{"formula": "Ga7AlAs8", "sg": "F-43m", "case": "P incorporated on the Ga sublattice, atomically ordered alloy, substitution at the 4a Wyckoff site, 4 neighbouring As atoms, average site–As distance 2.46 Å", "xc": "r²SCAN", "nearest-neighbor P-As distance (charge state 0) [Å]": 2.45, "distance of the P atom from the lattice site, charge 0 [Å]": 0.18}